First-principles data

crystal; case; functional; remark; barrier for the same area of wall without the defect [eV]
Ga substituting for Zn at the 180° domain wall on (112̄0) in wurtzite ZnO; armchair inversion domain boundary, defect charge state +1, one defect per 116 Å² of wall area, wall kept planar as it moves; LDA on r2SCAN+rVV10 geometries; not checked against measurements; 1.039
substitutional La on the Hf site paired with one oxygen vacancy at the head-to-tail 90° (011) domain wall in Pca2₁ HfO₂; a twin that exchanges b and c, by the operation (a,c,b), charge +1, defect at (0, 0, 0) and (0.25, -0.25, -0.25) of the non-polar parent's cell, 3-fold O site, one defect per 74 Å² of wall, wall moving with oxygen staying in its cation tetrahedron; LDA on r2SCAN+rVV10 geometries; not checked against measurements; 0.088
La substituting for Zr paired with an O vacancy at the 180° domain wall on (100) in polar orthorhombic (Pca2₁) ZrO₂; with the tetragonal pattern reversed and the polar layers in register, charge +1, defect at (0, 0, 0) and (0.25, -0.25, -0.25) of the non-polar parent's cell, 3-fold O site, one defect per 51 Å² of wall, wall moving with oxygen crossing the cation plane; HSE06 on r2SCAN+rVV10 geometries; not checked against measurements; 0.079
wurtzite AlN, 180° DW, (213̄0) wall plane, V_N at the wall; IDB*-type domain wall, kink period 2½ cells, stepping by propagation of existing kinks, biaxially strained -2% normal to the polar direction, charge +1, one defect for every 81 Å² of wall; PBEsol on r2SCAN+rVV10 geometries; not checked against measurements; 1.161
Ti-site Fe dopant–oxygen vacancy complex at the 180° (100) domain wall in tetragonal PbTiO₃; epitaxially strained to SrTiO₃ along a and b, q = +1, defect sites (0.5, 0.5, 0.5) and (0, 0.5, 0.5) in the nonpolar reference cell, 1 complex per 65 Å² of DW, DW constrained to migrate as a flat plane; r2SCAN on r2SCAN+rVV10 geometries; not checked against measurements; 0.330
Y on the Hf sublattice at the 180° domain boundary on (100) in polar orthorhombic Hf₀.₅Zr₀.₅O₂ (Pca2_1, No. 29); with the tetragonal pattern reversed and the polar layers in register, cations ordered in planes that alternate along c, charge -1, defect at (0, 0, 0) of the non-polar parent's cell, one defect per 51 Å² of wall, wall moving with oxygen crossing the cation plane; PBEsol on r2SCAN+rVV10 geometries; not checked against measurements; 0.116
La in place of Hf at the 180° domain wall on (010) in polar orthorhombic (Pca21) Hf0.5Zr0.5O2; with the tetragonal pattern kept and the polar layers in register, cations ordered in planes that alternate along c, at +1% biaxial strain across the polar axis, charge -1, defect at (0, 0, 0) of the non-polar parent's cell, one defect per 53 Å² of wall, wall moving with oxygen staying in its cation tetrahedron; r2SCAN on r2SCAN+rVV10 geometries; not checked against measurements; 0.203
H⁺ attached to O at the 180° (100) DW in polar o-phase Hf₀.₅Zr₀.₅O₂ (Pca2_1); with tetragonal displacements continuing across the wall and no slip of the polar layers, alternating cation planes normal to c, charge state +1, 4-fold coordinated oxygen site at (0.25, 0.25, 0.25) in reduced coordinates of the nonpolar parent, 51 Å² of wall per defect, wall motion keeping oxygen in its tetrahedral cation cage; HSE06 on r2SCAN+rVV10 geometries; "not checked against measurements; depends on the cell's width"; 0.297
proton bound to O at the 180° domain wall on (11-20) in R3c LiNbO3; Y wall, defect charge +1 e, site (0.25, 0.625, 0.875) of the paraelectric rhombohedral parent cell, A_wall = 82 Å² per defect; LDA on r2SCAN+rVV10 geometries; not checked against measurements; 0.141
Ca substituting for Al at the 180° domain wall on (101̄0) in wurtzite AlN; IDB* zigzag wall, q = -1, 93 Å² of wall per defect, wall kept planar as it moves; LDA on r2SCAN+rVV10 geometries; not checked against measurements; 2.976
Ca on the Hf sublattice at the 180° domain boundary on (010) in polar orthorhombic Hf₀.₅Zr₀.₅O₂ (Pca2_1, No. 29); sign change of the tetragonal order parameter at a locally Pbca wall, polar sheets in register, layer-by-layer cation order along c, charge -2 defect at (x, y, z) = (0, 0, 0) of the nonpolar parent cell, one every 53 Å² of wall, O crosses the metal plane during wall migration; r2SCAN on r2SCAN+rVV10 geometries; not checked against measurements; 0.774
Sc in place of Zr at the 180° domain wall on (010) in polar orthorhombic (Pca21) ZrO2; with the tetragonal pattern kept and the polar layers in register, charge -1, defect at (0, 0, 0) of the non-polar parent's cell, one defect per 54 Å² of wall, wall moving with oxygen staying in its cation tetrahedron; LDA on r2SCAN+rVV10 geometries; not checked against measurements; 0.174
Gd in place of Hf at the 180° domain wall on (100) in polar orthorhombic (Pca21) HfO2; with the tetragonal pattern reversed and the polar layers in register, charge -1, defect at (0, 0, 0) of the non-polar parent's cell, one defect per 51 Å² of wall, wall moving with oxygen crossing the cation plane; r2SCAN on r2SCAN+rVV10 geometries; not checked against measurements; 0.090
polar orthorhombic Pca2₁ HfO₂ with an O vacancy at the 180° domain wall on (100); defect of charge 0 at the 4-coordinated O site (0.25, 0.25, 0.25) in paraelectric parent coordinates, one per 51 Å² of wall, tetragonal pattern unreversed, polar layers unshifted, oxygen staying within its cation tetrahedron as the wall advances; r2SCAN+rVV10; "not checked against measurements; depends on the cell's width"; 0.308
Sc_Al–V_N complex at the 180° (112̄0) domain wall in wurtzite AlN; armchair inversion domain boundary, charge state +1, defect pair at (0.333, 0.667, 0) and (0.333, 0.667, -0.5) in the nonpolar parent cell, wall area 107 Å² per pair, wall kept planar during motion; PBEsol on r2SCAN+rVV10 geometries; not checked against measurements; 1.873
polar orthorhombic Pca2₁ Hf₀.₅Zr₀.₅O₂ with an O vacancy at the 180° domain wall on (010); with tetragonal displacements continuing across the wall and no slip of the polar layers, alternating cation planes normal to c, charge state +1, 3-fold coordinated oxygen site at (0.25, 0.75, 0.25) in reduced coordinates of the nonpolar parent, 53 Å² of wall per defect, wall motion keeping oxygen in its tetrahedral cation cage; PBEsol on r2SCAN+rVV10 geometries; not checked against measurements; 0.127